DFT results

UB2C [R-3m]; r²SCAN; boron electric field gradient (Vzz): -0.87 ×10²¹ V/m²; asymmetry parameter of the electric field gradient at B: 0.98; B quadrupolar coupling constant CQ (absolute value): 0.851 MHz; highest zero-field quadrupole resonance frequency of the B nuclei: 0.489 MHz; carbon electric field gradient (Vzz): 2.29 ×10²¹ V/m²; asymmetry parameter of the electric field gradient at C: 0.73
Ac1 Cl6 In1 Pb1 [P42nm]; r²SCAN+rVV10; lead electric field gradient (Vzz): 4.73 ×10²¹ V/m²; asymmetry parameter of the electric field gradient at Pb: 0.98; indium electric field gradient (Vzz): 1.83 ×10²¹ V/m²; asymmetry parameter of the electric field gradient at In: 0.27; In quadrupolar coupling constant CQ (absolute value): 34.1 MHz; highest zero-field quadrupole resonance frequency of the In nuclei: 5.65 MHz
Ge2 Sn1 Y5 [I4/mcm]; r²SCAN; tin electric field gradient (Vzz): -0.91 ×10²¹ V/m²; asymmetry parameter of the electric field gradient at Sn: 0.00; germanium electric field gradient (Vzz): -3.34 ×10²¹ V/m²; asymmetry parameter of the electric field gradient at Ge: 0.82; Ge quadrupolar coupling constant CQ (absolute value): 15.8 MHz; highest zero-field quadrupole resonance frequency of the Ge nuclei: 2.49 MHz
PbGaBrCl2 [P21/m]; r²SCAN+rVV10; lead electric field gradient (Vzz): 2.24 ×10²¹ V/m²; asymmetry parameter of the electric field gradient at Pb: 0.37; gallium electric field gradient (Vzz): -3.03 ×10²¹ V/m²; asymmetry parameter of the electric field gradient at Ga: 0.50; Ga quadrupolar coupling constant CQ (absolute value): 12.5 MHz; highest zero-field quadrupole resonance frequency of the Ga nuclei: 6.53 MHz